First-principles data

- TaVGe (space group Fmmm): GGA-PBEsol bulk modulus K 191 GPa
- Sr2CaInN (space group P4/mmm): MACE-MPA-0 (machine-learned potential) bulk modulus K 40 GPa
- Hf3Co4Zn (space group R-3m): MACE-MPA-0 (machine-learned potential) bulk modulus K 162 GPa
- TaNi2Si2 (space group I4/mmm): GGA-PBEsol bulk modulus K 218 GPa
- ordered Ta0.75Nb0.25CoGe (space group P-43m): GGA-PBEsol bulk modulus K 206 GPa
- AlNO4 (space group I-4): MACE-MPA-0 (machine-learned potential) bulk modulus K 66 GPa
- ordered Sr0.5Ca0.5Al2PtPb (space group Amm2): SevenNet-0 (machine-learned potential) (remark: doubtful: it relaxed to a cell whose proportions differ from the given one's by over 8%) bulk modulus K 43 GPa
- Ir2CoAl3 (space group P-3m1): SevenNet-l3i5 (machine-learned potential) bulk modulus K 231 GPa
- Ta4ZnC2P (space group P-6m2): HSE bulk modulus K 206 GPa
- TiMoCo2 (space group Cmmm): GGA-PBEsol bulk modulus K 236 GPa
- CdZn2Se2S (space group Cc): GGA-PBEsol bulk modulus K 64 GPa
- ordered Si0.5Ge0.125Sn0.375 (space group Cm): GGA-PBEsol bulk modulus K 65 GPa
- Cu2Bi2O2SSe (space group P4mm): HSE06+D3(BJ) bulk modulus K 102 GPa
- MoPt (space group P4/mmm): GGA-PBEsol bulk modulus K 304 GPa
- CaPt3ZnAl (space group P2/m): PET-OMat-S (machine-learned potential) bulk modulus K 123 GPa
- ordered Ba2Sb0.5P0.5 (space group Cmcm): GGA-PBEsol bulk modulus K 28 GPa
- D019 TiAl3: r²SCAN bulk modulus K 114 GPa; vs experimental value: TiAl3 (tI8, I4/mmm): bulk modulus = 105.6 GPa (polycrystal, average of single-crystal constants)
- Mg6S2Te3Se (space group P1): SevenNet-l3i5+D3(BJ) (machine-learned potential) bulk modulus K 42 GPa
- CsKAuBi (space group Ama2): GGA-PBEsol bulk modulus K 14 GPa
- CrAl2ScN (space group P4/mmm): HSE (remark: doubtful: it relaxed to a cell whose proportions differ from the given one's by over 8%) bulk modulus K 106 GPa
- Cd2Hg3Zn3Se8 (space group P3m1): PET-MAD-S 1.6 (machine-learned potential) bulk modulus K 51 GPa
- Rb2AuCl (space group R-3m): GAM bulk modulus K 13 GPa
- MgPb2Sn2Se5 (space group R3m): PET-OMat-S (machine-learned potential) bulk modulus K 48 GPa
- TaTiGe2Si2 (space group C2): GGA-PBEsol bulk modulus K 159 GPa